DFT results

Y4CoCuS2 [Amm2] (-3% equibiaxial strain in (001)) was studied in PBEsol+DMFT, where its calculated E_gap equals 0.00 eV.
CSe2 [P42/mnm] (under 4 GPa) was studied in rVV10, where its V/N equals 23.1 A^3/atom.
ZrVSnSe6 [P3m1] was studied in LDA, where its magnetic moment per atom equals 0.12 μB/atom.
Within PBEsol+DMFT, SrCu3Ge4O12 [Im-3] (+2% equibiaxial strain in (001)) is found to have a maximum long-time d-shell magnetic moment in the paramagnetic phase of 0.903 μ_B and a highest instantaneous on-site magnetic moment of the d electrons of 0.960 μ_B.